Formula, Space group, System, lab value, Theory, Onset of strong absorption (10 per μm) [eV], Reflectance at 589 nm [%], Refractive index at 589 nm, Extinction coefficient at 589 nm, Refractive index at 193 nm, Extinction coefficient at 193 nm
FeO4, C2/c, at 1.5 GPa, -, rev-vdW-DF2, 1.089, 33.78, 2.112, 1.753, 0.226, 1.801
Au2HgSiSe4, Pmn21, -, -, r2SCANh, 2.608, 26.95, 3.156, 0.096, 1.995, 1.864
BiNa2S2ScSe2, P2/m, ε_biax = +1.5% in the (001) plane, -, DFT-PBEsol, 2.264, 35.50, 3.940, 0.172, 1.129, 1.346
Ca4MgSe6Sr, C2/m, -, -, MS-PBEl, 3.644, 17.64, 2.448, 0.000, 2.254, 1.780
InAl3As3P, Amm2, -, -, revTPSS, 2.555, 33.11, 3.700, 0.186, 1.249, 2.608
Al2LaO6Sc, P-3m1, "uniaxially strained by +1.5% along [11-20], zero transverse strain", -, GW (G0W0 from r2SCAN), 5.879, 9.628, 1.900, 0.000, 2.530, 0.259
AsPSr2Zn, Cmc2_1, pressure: 4 GPa, -, DFT-r2SCAN, 2.256, 32.46, 3.608, 0.366, 1.333, 1.867
SiH4, C2/c, at 8 GPa, -, HSE06+D3, 6.982, 9.602, 1.898, 0.000, 2.501, 0.038
Sr5Ge3O8, I4mm, -, -, mBJ, 2.922, 16.31, 2.355, 0.000, 1.897, 0.835
calcite-type BGaO3, -, lattice fixed to that of IrBO3, -, DFT-r2SCAN, 6.007, 9.343, 1.880, 0.000, 2.423, 0.379
AlNbO7Sc2, C2/m, "C2/m-ordered, unlike-pair fraction 100%", -, HSE12, 6.369, 9.380, 1.883, 0.000, 2.600, 0.190
AlAsSiS, P3m1, -0.5% biaxial strain in the (0001) plane, -, LAK, 3.228, 23.51, 2.883, 0.000, 2.398, 1.855
Ba2OTe, P4/nmm, ε_biax = -3% in the (001) plane, -, optB86b-vdW, 2.853, 21.95, 2.748, 0.185, 1.920, 1.890
ScGeIO6, P312, on the lattice of ScPbIO6, -, MS-B86bl, 2.880, 18.47, 2.506, 0.051, 1.675, 1.200
Br6CdTi, R-3, -, -, DFT-PBEsol, 1.498, 31.92, 2.321, 1.615, 2.001, 0.452
GaLiS2, I-42d, -, -, DFT-HSE06, 4.889, 13.87, 2.187, 0.000, 2.832, 1.057
SrPb2Te3, P-3m1, on the lattice of SrCa2Te3, -, HSE12s, 2.251, 41.99, 4.671, 0.219, 0.868, 1.517
S5SeTiZr2, Cm, ε_biax = -2.25% in the (001) plane, -, HSE06+D3(BJ), 1.893, 38.84, 4.091, 0.916, 2.290, 1.828
Ba2BiO6Sb, R-3, ε_biax = -0.5% in the (0001) plane, -, DFT-PBEsol, 2.752, 19.94, 2.613, 0.000, 2.250, 1.124
ordered ZnSe0.2Te0.8, I-4, -, -, evGW0@r2SCAN, 3.550, 22.83, 2.830, 0.000, 1.893, 2.479
BeHg3SeTe3, Amm2, pressure: 2 GPa, -, DFT-HSE06, 2.166, 31.25, 3.479, 0.424, 1.983, 1.875
SnGeSe4, P-42c, -, -, DFT-HSE06, 2.762, 24.48, 2.950, 0.152, 2.008, 2.018
hexagonal LiO, P6_3/mmc, +1.5% [1-100] uniaxial strain, -, DFT-r2SCAN, 4.859, 7.844, 1.778, 0.000, 1.516, 0.164
NaLi2AcP2, P-3m1, -, -, DFT-r2SCAN, 1.823, 31.95, 3.435, 0.722, 1.387, 2.451
GeS, Amm2, lattice fixed to that of SnS, unstrained GeS (Pnma): refractive index 3.267 (at 589 nm), DFT-HSE06, 1.808, 32.84, 3.556, 0.651, 1.532, 2.354
LaBi2O4Cl, P4/mmm, "+1% biaxial strain in the (001) plane, other dimensions held", -, DFT-r2SCAN, 3.737, 17.94, 2.469, 0.040, 2.424, 1.853
CsRbI2O6, Pm, -, -, DD-RSH-CAM, 6.381, 7.540, 1.757, 0.000, 2.288, 0.170
ordered Al0.75Ga0.25PS3Se, P1, -, -, LAK, 3.889, 17.70, 2.453, 0.000, 2.203, 1.363
Al4BInN6, Cm, -, -, DFT-PBEsol, 3.630, 18.00, 2.474, 0.000, 2.554, 1.184
Bi2O6Se, Cmce, lattice fixed to that of Bi2TeO6, -, DFT-PBEsol, 1.441, 24.12, 2.627, 0.833, 2.763, 1.771
Ca3O6W, P2_1/c, +2.4% [100] uniaxial strain, -, LC-ωPBE, 10.39, 7.020, 1.721, 0.000, 1.838, 0.000
O, Cmcm, -, O2 (solid): refractive index 1.25 (4 K), HLE17, 1.623, 38.90, 3.639, 1.518, 3.251, 2.578